First-principles data

Task: estimate the GGA-PBEsol result for Co2Ga2Sn (space group #164).
Answer: c33 291.5 GPa, c44 50.20 GPa and Poisson's ratio (Hill) 0.312

Task: estimate the GGA-PBEsol result for Sn substituting for As (site 1 of 3) in Al6PAs5 (space group C222) (1 in 10).
Answer: energy of substitution 2.29 eV

Task: estimate the r²SCAN result for the (001) surface of As2BaIr (space group #63) (9.0 Å thick).
Answer: nearest-neighbor distance averaged over all atoms 2.672 Å, height difference between the highest and lowest nuclei in the film 7.248 Å and minimum interatomic distance 2.392 Å

As measured, undoped Sc2Se3 (Fddd) has a band gap of 2.13 eV.
Task: estimate the HSE result for a neutral Se interstitial in Sc2Se3 (space group C2/c) (30-atom cell).
Answer: calculated maximum gap around the Fermi energy 1.440 eV and calculated HOMO-LUMO gap 1.440 eV

Q: What does GGA-PBEsol give for MgTi4N5 (space group Immm)?
A: The DOS within ~0.2 eV of E_F is 0.313 states/eV per atom, the arithmetic mean of the Voigt and Reuss shear moduli is 199.8 GPa, the Hill Young's modulus E_H is 480.5 GPa, the Poisson's ratio (Hill) is 0.202, the longitudinal acoustic velocity (polycrystalline average) is 10.28 km s⁻¹ and the transverse acoustic velocity v_T in polycrystalline form is 6.278 km s⁻¹.

Q: What does GGA-PBEsol give for the (0001) surface of β-plutonium(III) oxide (11.7 Å thick) (remark: doubtful)?
A: The E_vac − E_F is 3.31 eV.

Task: estimate the r²SCAN+rVV10 result for the (11-20) surface of Co2LaRu (space group #160) (8.3 Å thick).
Answer: calculated E_gap 0.00 eV

Q: What does GGA-PBEsol give for LaNi2In (space group P63/mmc) (remark: without LO-TO splitting)?
A: The highest Γ-point phonon frequency is 217 1/cm.

Task: estimate the r²SCAN result for CsK2Pt2RbTe4 (space group #5).
Answer: arithmetic mean of the Voigt and Reuss shear moduli 8.99 GPa, Hill Young's modulus E_H 24.01 GPa, formation energy referenced to the Imm2 phases of RbKPtTe2 and CsKPtTe2 0.998 meV/atom, Poisson's ratio (Hill) 0.336, longitudinal acoustic velocity (polycrystalline average) 2.535 km s⁻¹ and transverse acoustic velocity v_T in polycrystalline form 1.261 km s⁻¹

Task: estimate the optB88-vdW result for neutral antisite Pd on the Ge sublattice (site 2 of 3) in Ge4Pd3RhY2 (space group #115) (40-atom supercell, referenced to the pure elements) (remark: doubtful: it includes the strain energy of another functional's geometry).
Answer: energy of formation -0.42 eV

Task: estimate the GGA-PBEsol result for LaSi (lanthanum monosilicide) (space group #63).
Answer: B_0 70 GPa

Q: What does optB88-vdW give for a substitutional Ag impurity at the Ti site in HfGa2-type Al2Ti (1 in every 8 substituted) (remark: doubtful: it includes the strain energy of another functional's geometry)?
A: The energy of substitution is 1.74 eV.